Compound, Symmetry, System, Method, Remark, Result
3C-silicon carbide, F-43m, "Ca on the C site, +2 charge state, Ca displaced from the lattice site on relaxation, without phonon–carrier scattering", PBEsol (partly with r²SCAN force constants) + T-matrix and Boltzmann transport, "the same calculation in r2SCAN missed its lab check on dopants that give free carriers; the defect's scattering is probably a little low; may not be converged in the phonon mesh; rough, as it's largely extrapolated to long waves; from a small supercell, whose images affect the defect strongly", "lattice thermal conductivity κ_L (300 K, 1e21 defects/cm³) 65.6 W m-1 K-1"
bixbyite In2O3, Ia-3, "interstitial C, charge +4, no free-carrier scattering, 1e20 defects/cm³", PBEsol (partly with r²SCAN force constants) + T-matrix and Boltzmann transport, the same calculation in r2SCAN missed its lab check on dopants that give free carriers; the defect's scattering is probably a little low, lattice thermal conductivity at 300 K with a boundary scattering length of 20 nm 2.73 W m-1 K-1; lattice thermal conductivity at 300 K with a boundary scattering length of 100 nm 3.91 W m-1 K-1; lattice thermal conductivity at 300 K with a boundary scattering length of 1000 nm 6.12 W m-1 K-1